Simulation summary

Compound; Space group; Method; Shortest Ga–S bond length [Å]; Shortest Mg–S bond length [Å]
Mg3Ga2S6; R3; r2SCAN meta-GGA; 2.29; 2.34